First-principles data

r2SCAN gives Sc₂Zr₅GeSe₁₄ in P1, triclinic an incompressibility of 39 GPa.

r²SCAN+U predicts that NiAlO(AsO₄) in P-1, triclinic has an incompressibility of 134 GPa.

r2SCAN gives ZrCo₂Ge₂ in I4/mmm, tetragonal an incompressibility of 153 GPa.

r2SCAN predicts that CaPb₃Ru₄O₁₄ in R-3m, rhombohedral has an incompressibility of 153 GPa.

r2SCAN predicts that Ir₄B₃ in Immm, orthorhombic has an incompressibility of 294 GPa.

r2SCAN predicts that Cu2WS4 in P-42m has an incompressibility of 22 GPa.

r2SCAN gives Y₂Zr₆P₉ in P-31m, trigonal an incompressibility of 103 GPa.

r²SCAN+rVV10 gives CsSi in P4₂/nmc, tetragonal an incompressibility of 16 GPa.

r2SCAN predicts that Sc₆V₂₁C₂₆ in Fm-3m, cubic has an incompressibility of 271 GPa.

r2SCAN predicts that Ca₂NiSi₃ in Pmmn, orthorhombic has an incompressibility of 77 GPa.

r²SCAN+rVV10 predicts that Ba2MgCl6 in P-3 has an incompressibility of 38 GPa.

PBEsol predicts that V5W4S in Amm2 has an incompressibility of 244 GPa.

r2SCAN predicts that KZn₂Ta₂F₁₅ in R-3c, rhombohedral has an incompressibility of 21 GPa.

r²SCAN+rVV10 predicts that BeSiAs2 in Pna21 has an incompressibility of 85 GPa.

r2SCAN gives Nb₂₀Co₃Pt₆Si in Pm, monoclinic an incompressibility of 213 GPa.

r²SCAN+rVV10 predicts that Cu2FeI4 in I-4 has an incompressibility of 27 GPa.